Simulation summary

* vapor-phase conversion of Hf(CH3O)2(CH3)2 and Al(CH3)3 into Hf(CH3O)(CH3)3 and Al(CH3O)(CH3)2 by exchange of ligands: r2SCAN-D4//ωB97X-D3(BJ) (remark: not checked against measurements) Δ_rH(298 K) 47.5 kJ mol⁻¹
* amorphous oxide with a metal composition of In:Ga:Zn = 1:3:6, Zn atom (bonded to 4 O; 2.88 Å from the defect) at interstitial H (charge -1; as H on metal; nearest metals Zn at 1.7 Å, Ga at 1.9 Å, Zn at 2.1 Å, Ga at 2.4 Å and Zn at 2.9 Å): HSE06 on r2SCAN geometries (remark: such values missed their lab check; a learned potential made the glass; usually not the lowest form at this charge) nuclear quadrupole coupling constant C_Q of ⁶⁷Zn -16.6 MHz
* CuAu-I ordered In0.5Ga0.5As, vacancy–hydrogen complex (V(As)–H(i)), In and Ga in alternate (001) planes (the real alloy is mostly random), charge +2, C2v symmetry, local vibrational mode: the 3rd highest of 3, a bend or wag of H across its bonds to In and In: HSE06 at r2SCAN's lattice (remark: the structure may be metastable in r2SCAN) harmonic frequency calculated in the 64-atom host supercell with one k-point 564 1/cm
* diamond cubic Si (Fd-3m, no. 227), tantalum in an interstitial position (Ta(i)), net charge: +2, number of unpaired electrons: 3: HSE Ta self-force constant (same in all directions) 15.9 eV/Å²